First-principles data

boundary diffusion of the substitutional-S/Al-site-vacancy pair along the Σ3 (112) symmetric tilt boundary with [1-10] tilt axis in CsCl-type RuAl / PBEsol (remark: not checked against measurements; the defect's lowest form includes an antisite, and might come apart; not relaxed in its magnetic state) / segregation energy relative to the same defect in bulk RuAl (negative = favourable) -0.53 eV